Calculated properties

With DFT-r2SCAN, we obtain for Li$_2$PbSiSe$_2$S$_2$ (C2) a principal EFG component V$_{zz}$ at the Li site of 0.163 ×10²¹ V/m², a η of the EFG at Li of 0.04, a Li quadrupolar coupling magnitude of 0.158 MHz, a highest-frequency Li NQR line of 0.079 MHz, a principal EFG component V$_{zz}$ at the Pb site of -7.35 ×10²¹ V/m² and a η of the EFG at Pb of 0.74.

Calculations on LaZn2Al4 (Cmmm) with DFT-r2SCAN yield an average La Bader charge of 1.41 e, an average Zn Bader charge of -1.23 e and an average Al Bader charge of 0.26 e.

With DFT-r2SCAN, we obtain for Ni$_2$Pd (I4/mmm) a Bader volume averaged over Ni sites of 10.8 Å³ and a Bader volume averaged over Pd sites of 14.8 Å³.

Calculations on AgGaI$_2$Br$_2$ (P1) with r2SCAN+rVV10 yield an average Ag Bader charge of 0.41 e, an average Ga Bader charge of 1.22 e, an average I Bader charge of -0.32 e and an average Br Bader charge of -0.49 e.